Computed values

Within SevenNet-l3i5 (machine-learned potential), CsRbHfCl4Br2 in I-4m2 (remark: doubtful: the cell and its end members may not have kept one structure) is found to have an energy of mixing from Rb2HfCl4Br2 and Cs2HfCl4Br2 in the I4/mmm structure of 1.656 meV/atom.